Calculations on CaPb3Te4 (Cmmm) with r2SCAN+rVV10 yield a volume of 33.8 Å³ per atom.
With r2SCAN with spin-orbit coupling, we obtain for tetragonal ordered Mg0.25Hg0.75Te (I-42m, #121) a split-off energy of the valence edge in r2SCAN of 0.763 eV, a spin splitting at the valence edge in r2SCAN of 0.000 meV, a linear coefficient of the valence edge's spin splitting in r2SCAN of 0.03 eV Å, a share of Rashba's pattern in the valence edge's spins in r2SCAN of 0.00 % and a spin splitting at the conduction edge in r2SCAN of 0.000 meV.
With r2SCANh, we obtain for tetragonal CuMg15S16 (I4/mmm, #139) a volume of 17.5 Å³ per atom.
With DFT-r2SCAN, we obtain for monoclinic FeRe2O8 (C2/m, #12) a formation energy of -1.71 eV per atom.
Calculations on monoclinic La4Zn3O9 (C2/c, #15) with DFT-HSE06 yield a theoretical least direct gap of 4.46 eV.
With r2SCAN+rVV10, we obtain for the (112) face of monoclinic Ag3Sc(PO4)2 (C2/m, #12) (remark: a learned potential puts a cut that couldn't be used 0.06 J/m² lower; the crystal distorts in a learned potential) a semilocal electron affinity of 3.99 eV and a semilocal ionisation energy of 6.09 eV.
Calculations on orthorhombic LuRhIn (Pnma, #62) with DFT-r2SCAN yield a bulk modulus of 113 GPa.
With DFT-r2SCAN, we obtain for orthorhombic ordered FeGa0.2Al0.8 (Pmmm, #47) a shear modulus of 88 GPa and a Young's modulus of 217 GPa.
Calculations on tetragonal CuAl2AsSe2 (I-4m2, #119) with DFT-r2SCAN yield a formation energy of -0.70 eV per atom.
Calculations on orthorhombic C6H7NBrCl (Pca21, #29) with r2SCAN+rVV10 yield a bulk modulus of 16 GPa.
With r2SCAN+rVV10, we obtain for MgSc2Te4 (Fd-3m) a volume of 31.3 Å³ per atom.
With r2SCAN+rVV10, we obtain for rhombohedral Ac2Ge2Te (R-3m, #166) a net magnetic moment of 0.00 μB per atom.
With DFT-r2SCAN, we obtain for cubic Zr3Al2N (P4132, #213) a shear modulus of 92 GPa and a Young's modulus of 229 GPa.
With r2SCAN+rVV10, we obtain for a neutral O vacancy defect (v_O) in monoclinic InGaO3 (O-rich) a formation energy of 4.38 eV.
With DFT-r2SCAN, we obtain for rhombohedral Ta2W3Mo2 (R-3m, #166) a bulk modulus of 274 GPa.
With DFT-r2SCAN, we obtain for cubic TaRu3H (Pm-3m, #221) a formation energy of -0.23 eV per atom.
Calculations on a neutral N vacancy defect (v_N) in tetragonal Y4Ge2N (I4/mmm, #139) with DFT-r2SCAN yield a change of the net moment by a vacancy of 0.00 μB.
Calculations on rhombohedral Hf12TiN7 (R-3, #148) with DFT-r2SCAN yield an elongation of the equilibrium shape of 1, a flatness of the equilibrium shape of 1, a mean surface energy of the equilibrium shape of 1.789 J/m² and a formation energy of a 5 nm particle of -1.090 eV per atom.
Calculations on trigonal AgScSe2 (P-3m1, #164) with QSGW yield a theoretical band gap of 1.86 eV.
With G0W0 from r2SCAN, we obtain for orthorhombic CaCdSiSe4 (Ama2, #40) a theoretical band gap by G0W0 of 3.35 eV.
With r2SCAN+rVV10, we obtain for Li3LuP2 (P-3m1) a volume of 15.4 Å³ per atom.
Calculations on the (110) surface of In31RuTe16S32 (Cm) with r2SCAN+rVV10 (remark: may be polar) yield a surface energy of 0.53 J/m².
With r2SCAN+rVV10, we obtain for hexagonal ZrFe3 (P63/mmc, #194) a largest atomic moment of 2.66 μB, a magnetisation of 1.24 T, a size of the spin polarisation at Fermi level of 3 % and a lead of parallel spins over the best other order of 188 meV per magnetic atom.
With DFT-r2SCAN, we obtain for CaNiBN (P4/nmm) a shear modulus of 81 GPa and a Young's modulus of 204 GPa.